Calculated properties

Formula & Space group & System & Functional & Remark & Result \\
\hline
hexagonal NiMg2 & P6222, #180 & -1% biaxial strain in the (11-20) plane & EAM (force field) & doubtful: it relaxed to a cell whose proportions differ from the given one's by over 8% & strain-induced change in total energy 0.930 meV per atom; average of the two in-plane principal stresses (tension taken as positive) -0.794 GPa \\
quartz-type germania & - & +1.5% uniaxial strain along [11-20], other dimensions held & rigid-ion Morse (force field) & - & strain-induced change in total energy 0.613 meV per atom; tension-positive uniaxial stress 0.773 GPa \\
Al5InSb6 & P31m & +2% biaxial strain in the (0001) plane, other dimensions held & PET-OMat-S (machine-learned potential) & - & strain-induced change in total energy 8.406 meV per atom; average of the two in-plane principal stresses (tension taken as positive) 2.079 GPa \\
β-tin monoselenide & - & +2% biaxial strain in the (010) plane, other dimensions held & DFT-LDA & - & strain-induced change in total energy 9.165 meV per atom; average of the two in-plane principal stresses (tension taken as positive) 2.756 GPa \\
DyLaRu6C4 & P6/mmm & +1.2% biaxial strain in the (11-20) plane & DFT (PBE) & doubtful & strain-induced change in total energy 5.533 meV per atom \\
Ge2BiSbS5 & Cm, #8 & -1.5% uniaxial strain along [001], other dimensions held & DFT (PBEsol) & - & strain-induced change in total energy 1.947 meV per atom; tension-positive uniaxial stress -1.675 GPa \\
Ge2Si3C5 & P3m1 & -3% biaxial strain in the (0001) plane & DFT (PBE) & - & strain-induced change in total energy 36.24 meV per atom; average of the two in-plane principal stresses (tension taken as positive) -18.18 GPa \\
molybdenum ditelluride (MoTe2) & - & atomically thin sheet, +1% uniaxial strain in its plane, at right angles to a shortest lattice vector & PET-MAD-S 1.6 (machine-learned potential) & - & strain-induced change in total energy 0.772 meV per atom; 2D uniaxial stress σ (positive in tension) 0.729 N/m \\
TiSi & Cmmm & +2% uniaxial strain along [010] & MACE-MPA-0 (machine-learned potential) & - & strain-induced change in total energy 0.851 meV per atom; tension-positive uniaxial stress 1.020 GPa \\
tantalum niobium vanadium nitride Ta3NbV2N6 & P321, #150 & -0.8% biaxial strain in the (0001) plane & DFT (PBE) & - & strain-induced change in total energy 2.877 meV per atom; average of the two in-plane principal stresses (tension taken as positive) -5.338 GPa \\
iridium cobalt silicide IrCo3Si4 & R3, #146 & +2% uniaxial strain along [0001], other dimensions held & DFT (PBE) & - & strain-induced change in total energy 5.418 meV per atom; tension-positive uniaxial stress 7.366 GPa \\
Cd4Hg2STe5 & P3m1 & +1% uniaxial strain along [0001] & DFT-LDA & - & strain-induced change in total energy 0.582 meV per atom; tension-positive uniaxial stress 0.584 GPa \\